Calculated properties

ordered Ga$_{0.5}$Al$_{0.5}$Sb [Pmc2$_{1}$]; AM05; direction-averaged hole mass m$_{h}$ (harmonic mean): 0.113 m_0